Simulation summary

Within r2SCAN-D4//ωB97X-D3(BJ), the reaction CoF(CO)₃(g) + e⁻ → CoF(CO)₂⁻(g) + CO⁺(g) + e⁻ (remark: not checked against measurements; a ground state's spin is unsure) is found to have a thermodynamic energy threshold E_thr at 0 K of 12.95 eV.
Within r2SCAN+rVV10 + spin-orbit coupling, free-standing 2H-MoS₂ ML with W at one Mo site and an H atom adsorbed beside it (remark: such values missed their lab check) is found to have an E(+1/0) - E_VBM of 0.95 eV, a donor ionization energy (+1/0) of 0.78 eV, a defect level ε(+1/0) with respect to the vacuum level of -5.18 eV, an acceptor ionization energy (0/-1) of 1.80 eV, an E_CBM - E(0/-1) of -0.07 eV and a defect level ε(0/-1) with respect to the vacuum level of -4.33 eV.
the gas-phase dissociative ionization e⁻ + PH(NHMe)2 → P(NHMe)2⁺ + H + 2 e⁻ was studied in ωB97M-V//ωB97X-D3(BJ) (remark: not checked against measurements), where its thermodynamic energy threshold E_thr at 0 K equals 8.76 eV.
Within RPBE//r2SCAN+rVV10, the etch step (*Si)3Si• + SF4(g) → (*Si)3SiF + SF3(g) (the dangling bond taking F from SF4) on Si(111), with one H on each top Si atom (1.15 nm² cell) (remark: r2SCAN+rVV10 missed its lab check on barriers; semilocal DFT tends to lower or remove radicals' barriers) is found to have a forward barrier from the adsorbed state of 0.43 eV, a ΔE‡ measured from the separated reactants of 0.57 eV, a backward activation energy Ea,b (adsorbed products as reference) of 2.24 eV and an overall Ea (max. rise from any state to a later one, incl. desorption) of 0.57 eV.
Within r2SCAN with half a core hole, an O atom (neighbours Ga at 1.76 Å (which has 4 O), Ga at 1.84 Å (4 O), Ga at 2.31 Å (5 O); 2.77 Å from the defect) at an O vacancy (charge +2; the missing O was bonded to 3 Ga; nearest metals Ga at 2.1 Å, Ga at 2.4 Å, Ga at 3.0 Å, Ga at 3.2 Å and Ga at 3.5 Å) in non-crystalline Ga₂O₃ (convolved with a 1 eV broadening function, energies calibrated on the observed peak of ZnO) (remark: not checked against measurements; a learned potential made the glass; the structure isn't a minimum in HSE06; includes a lasting rearrangement of the glass) is found to have a σ_peak (O K-edge absorption, 1st of 2 peaks) of 1.19 Mb and an O K-edge XAS intensity at the top of peak 2 of 2 (as a cross section) of 0.79 Mb.
Within optB88-vdW//r2SCAN+rVV10, the reaction O-H* + Hf(NMe2)4 → O-Hf(NMe2)3* + HNMe2 (Hf(NMe2)4 = tetrakis(dimethylamido)hafnium) on non-crystalline HfO₂ with 6.7 surface OH groups per square nanometer (slab cell with a surface area of 1.19 nm²) (remark: not checked against measurements; one patch of a glass that a learned potential made) is found to have a reaction energy with the products still adsorbed, referenced to the separated reactants of -3.09 eV, a reaction energy including product desorption, relative to the separated reactants of -2.02 eV and an energy required to desorb the gaseous product of 1.08 eV.
Within LAK + Boltzmann transport with a constant mean free path, tetragonal SrHg₂In₂ (I4/mmm) (r2SCAN-relaxed structure) (remark: the same calculation in r2SCAN missed its lab check; a component's sign depends on the scattering that is assumed) is found to have an ordinary Hall effect (OHE) coefficient in a weak a-axis magnetic field at 295 K (negative for electrons) of 2.68 ×10⁻¹⁰ m³/C, a low-field ordinary Hall coefficient RH at 295 K for B ∥ c of 1.07 ×10⁻¹⁰ m³/C and a direction-averaged ordinary low-field Hall coefficient RH at 295 K (negative for electrons) of 2.14 ×10⁻¹⁰ m³/C.
An Au atom occupying a Zn lattice site (AuZn) in rhombohedral indium gallium zinc oxide (R3m) was studied in r2SCAN (remark: the spin is unsure), where its number of unpaired electrons (q = +2) equals 1, its number of unpaired electrons (q = +1) equals 0.0, its number of unpaired electrons (q = 0) equals 1, its number of unpaired electrons (q = -1) equals 0.0, its Au site-projected magnetic moment inside the PAW augmentation sphere, defect charge +2 equals 0.22 μ_B and its Au site-projected magnetic moment inside the PAW augmentation sphere, defect charge 0 equals 0.49 μ_B.
An O atom (bonded to 3 Hf at 2.04 to 2.15 Å; 1.3 Å into the amorphous Hf0.5Zr0.5O2 from the SiO2/Hf0.5Zr0.5O2 interface nearest the channel's lower face) in a stack of Hf₀.₅Zr₀.₅O₂/SiO₂ on a (001)-oriented silicon substrate was studied in HSE06 (remark: one small model of the interface), where its ground-state intrinsic atomic orbital (IAO) charge on the oxygen atom equals -0.80 e.
[Mn(C₃H₄N₂)(H₂O)₅]²⁺ in aqueous solution (octahedral, sextet, ligand bound by 1 ring N, protonated at ring N; ligand, in any protonation state: imidazole) was studied in B3LYP-D4/C-PCM with no outer waters, where its r(Mn–N_ring) equals 2.171 Å, its shortest Mn–OH2 bond length equals 2.231 Å and its max. manganese–water bond length r(Mn–Ow) equals 2.242 Å.
Within ωB97X-D3(BJ), gaseous RuMe(CO)2 (name: dicarbonyl(methyl)ruthenium) is found to have a lowest Hirshfeld spin population among the carbonyl ligands of -0.01 and a maximum Hirshfeld spin on an individual carbonyl ligand of 0.01.
A Si atom occupying a Ta lattice site (SiTa) in trigonal ditantalum nitride (P3̄1m) (element-rich limits at μi = μi(pure element) or where a vacancy formation energy reaches zero, other compounds neglected) was studied in RPBE on r2SCAN geometries (remark: not checked against measurements), where its heat of solution of bulk silicon at the Ta-rich limit equals 2.80 eV and its heat of solution of bulk silicon at the N-rich limit equals 1.63 eV.